Simulation summary

1. In_3/β-Si3N4(0001) (bare surface), most stable configuration found, no reaction with the surface: GGA-PBEsol (remark: the same calculation in r2SCAN+rVV10 missed its lab check; the surface is metastable, as it has a lower form) −E_form per atom of the adsorbed cluster, relative to isolated adatoms (positive = stable) 0.15 eV, dissociation energy for loss of one atom as an isolated adatom -0.40 eV, average binding energy per atom of the supported cluster, free-atom reference (positive = bound) 3.12 eV
2. a 2-atom Re cluster on α-cristobalite SiO2(101) with 2.4 OSiMe3 and 2.4 OH per nm², lowest form found, unreacted with the surface: r2SCAN+rVV10 (remark: this method missed its lab check; an atom lies within the surface; may include a change of the surface itself; rests on an intact structure that is metastable against reacting with the surface) −E_form per atom of the adsorbed cluster, relative to isolated adatoms (positive = stable) 1.82 eV, dissociation energy for loss of one atom as an isolated adatom 3.64 eV
3. antimony cluster (n = 2) on a bare theta-phase TaN(0001) substrate with an tantalum-terminated surface, most stable configuration found, no reaction with the surface: GGA-PBEsol (remark: the same calculation in r2SCAN+rVV10 missed its lab check) −E_form per atom of the adsorbed cluster, relative to isolated adatoms (positive = stable) -0.19 eV, dissociation energy for loss of one atom as an isolated adatom -0.38 eV, average binding energy per atom of the supported cluster, free-atom reference (positive = bound) 5.11 eV
4. 4-atom tin nucleus on the clean RuO2(110) surface, most stable configuration found, no reaction with the surface: RPBE (remark: the same calculation in r2SCAN+rVV10 missed its lab check; the slab's magnetism may be an artefact; a cluster changed between flat and heaped in this method; the heaped form may be barely stable, or a saddle) −E_form per atom of the adsorbed cluster, relative to isolated adatoms (positive = stable) -0.24 eV, dissociation energy for loss of one atom as an isolated adatom -0.18 eV, average binding energy per atom of the supported cluster, free-atom reference (positive = bound) 3.05 eV
5. cluster of 4 Zn atoms on adsorbate-free Si(100) in the p(2×2) buckled-dimer reconstruction, most stable configuration found, no reaction with the surface: GGA-PBEsol (remark: the same calculation in r2SCAN+rVV10 missed its lab check) −E_form per atom of the adsorbed cluster, relative to isolated adatoms (positive = stable) 0.11 eV, energy per atom relative to the bulk metal 0.09 eV, average binding energy per atom of the supported cluster, free-atom reference (positive = bound) 1.49 eV, E_frag (2 + 2 atoms, fragments adsorbed) 0.09 eV
6. cluster of 6 ruthenium atoms on hydroxylated monoclinic HfO2(-111) with terminal and bridging OH densities of 2.3 and 2.3 per nm², most stable configuration found, no reaction with the surface: r2SCAN+rVV10 (remark: this method missed its lab check; the intact adatom is only metastable; rests on an intact structure that is metastable against reacting with the surface) −E_form per atom of the adsorbed cluster, relative to isolated adatoms (positive = stable) 1.48 eV, dissociation energy for loss of one atom as an isolated adatom 2.48 eV